Computed values

GeHfO8SiSn (space group I-4m2, no. 119), neutral hydrogen interstitial defect, 24 atoms per supercell, pure elements as reference
functional: DFT (r2SCAN)
formation energy: 1.81 eV

CoNi3 (space group Cmmm, no. 65), neutral vacancy on the nickel sublattice (next to 2 Co and 10 Ni), 32-atom cell, Co-rich growth conditions
functional: DFT-PBEsol
formation energy: 1.72 eV

ordered W0.375Mo0.625 (space group Pmmm, no. 47), neutral vacancy on the molybdenum sublattice (site 2 of 4), 32-atom cell, W-rich growth conditions
functional: PET-OMat-S (machine-learned potential)
formation energy: 3.13 eV

ZrP (space group Fm-3m), neutral P vacancy, 32-atom cell, P-rich
functional: DFT-PBEsol
remark: doubtful
formation energy: 2.69 eV

Li2ZrTeO6 (space group R3), neutral Zr vacancy, 40-atom cell, from the pure elements
functional: MACE-MPA-0 (machine-learned potential)
formation energy: 15.21 eV

ordered Zr0.25Ti0.75Si2 (space group Amm2, no. 38), neutral zirconium-on-titanium antisite (site 1 of 2), 36 atoms per supercell, pure elements as reference
functional: DFT (r2SCAN)
formation energy: -0.04 eV

ordered Ta1.5Nb0.5TiC3 (space group Pm, no. 6), neutral vacancy on the tantalum sublattice (site 1 of 3), 24 atoms per supercell, pure elements as reference
functional: vdW-DF-cx
remark: doubtful: it includes the strain energy of another functional's geometry
formation energy: 6.05 eV

monoclinic HfO2, neutral lithium interstitial defect, 24 atoms per supercell, pure elements as reference
functional: DFT-PBE
formation energy: 1.40 eV

Ga3GeInO8 (space group P1, no. 1), neutral oxygen self-interstitial, 26 atoms per supercell, pure elements as reference
functional: DFT-PBE
remark: doubtful: it includes the strain energy of another functional's geometry
formation energy: 1.94 eV

NbWMo2Se8 (space group P-6m2), neutral W-on-Se antisite (site 4 of 4), 36-atom cell, from the pure elements
functional: optB88-vdW
remark: doubtful: it includes the strain energy of another functional's geometry
formation energy: 5.16 eV

ordered W0.5Mo0.5SSe (space group Pm, no. 6), neutral tungsten-on-molybdenum antisite (next to 1 S and 5 Se), 24 atoms per supercell, pure elements as reference
functional: SevenNet-l3i5+D3(BJ) (machine-learned potential)
formation energy: 0.30 eV

AlN, neutral vacancy on the nitrogen sublattice in a sheet, 32-atom cell, Al-rich growth conditions
functional: optB88-vdW
remark: doubtful: it includes the strain energy of another functional's geometry
formation energy: 3.27 eV

ordered In0.4Ga0.6Sb (space group P1, no. 1), neutral vacancy on the indium sublattice (site 1 of 2), 30 atoms per supercell, pure elements as reference
functional: DFT (r2SCAN)
remark: doubtful
formation energy: 2.19 eV

Al4Ir2MoRu2 (space group P3m1, no. 156), neutral ruthenium-on-iridium antisite (next to 7 Al and 1 Ru), 36 atoms per supercell, pure elements as reference
functional: DFT (LDA)
remark: doubtful: it includes the strain energy of another functional's geometry
formation energy: 1.21 eV

ordered ZnTe0.25Se0.5S0.25 (space group P-42m, no. 111), neutral selenium-on-sulfur antisite, 32 atoms per supercell, pure elements as reference
functional: PET-OMAD-S (machine-learned potential)
formation energy: 0.21 eV

HfSi2Ta (space group P4/mmm, no. 123), neutral hafnium-on-tantalum antisite, 32 atoms per supercell, pure elements as reference
functional: DFT-PBEsol
formation energy: -1.12 eV